Simulation summary

Q: What does SevenNet-0 (machine-learned potential) give for Ag8Fe (space group #139) (remark: without LO-TO splitting)?
A: The highest zone-center phonon is 146 cm-1.

Q: What does HSE06 give for WPbO4 (space group #88) (in the CaWO4 lattice)?
A: The calculated smallest direct gap is 3.806 eV.
In experiments on unstrained WPbO4 (scheelite, I41/a), the band gap is 3.9 eV.

Q: What does r2SCAN give for MnSr2O3 (space group #15) (+2% equibiaxial strain in (001)) (remark: not the ground state)?
A: The volume is 16.0 Å³/atom.

Q: What does PBEsol+DMFT give for CuPdCr2 (space group #123)?
A: The largest lasting moment of a d shell in the paramagnet is 3.810 μB and the largest instantaneous moment of a d shell is 3.990 μB.